DFT results

Calculations on substitutional Ir on the Hf site (IrHf) in monoclinic hafnium(IV) oxide (space group P2$_{1}$/c, monoclinic) (overall spin moment 1 μB when the defect charge is -2, 0 μB when it is -3) with DFT-HSE06 (remark: one charge is never the lowest (negative U); the host also self-traps holes; such energies were too low in their lab check) yield a vertical PL energy, valence band hole captured by the defect at q = -3 of 3.19 eV and a vertical photoionisation energy for hole release from charge state -2 of 5.13 eV.
Calculations on a vacancy on the N sublattice (VN) in beta-trisilicon tetranitride (on N bonded to 3 Si at 1.73 Å on average, magnetization 1 μB per cell at charge +2 and 0 μB per cell at charge +1) with DD-r2SCAN (remark: one charge is never the lowest (negative U); such values missed their lab check) yield a vertical photoluminescence energy for electron capture at charge +2 of 4.53 eV and a vertical photoionisation energy for hole release from charge state +2 of 2.42 eV.